We ran HISS on a (0001)-oriented Pd2TeSe6 surface (P-31m, no. 162) (19.4 Å thin film) and found that its density of states within about 0.2 eV of the Fermi level is 0.312 states/eV per atom.
When Al(Hf)^{×} in Hf2PdNi3Al2 (P-4m2, no. 115) (32-atom cell, chemical potentials of the pure elements) is calculated with PET-OMat-S (machine-learned potential), the defect formation energy is 0.47 eV.